Calculated properties

Q: What does DFT (PBE) give for ZnCd2MgS4 (Amm2, orthorhombic)?
A: The density is 3.690 g/cm³, the mean distance to the nearest neighbour is 2.436 Å, the lattice constant a is 4.075 Å, the lattice constant b is 10.15 Å, the lattice constant c is 9.632 Å and the mean distance from S to its 2 nearest neighbours is 2.424 Å.

Task: estimate the PET-OMat-S (machine-learned potential) result for the neutral point defect V_Sn in Sn2RbKO3 (R-3m, rhombohedral) (28-atom cell, chemical potentials of the pure elements).
Answer: formation energy 3.57 eV

Task: estimate the DFT (PBE) result for a neutral Cu interstitial in zinc-blende GaBi (F-43m) (32-atom cell, Ga-rich).
Answer: formation energy 1.09 eV

Task: estimate the DFT (PBE) result for a (010) slab of Sn8AuPd (thickness ≈ 12 Å, indices referred to the ordered cell, In substituted for the outermost Sn) (remark: doubtful).
Answer: density of states within about 0.2 eV of the Fermi level 0.407 states/eV per atom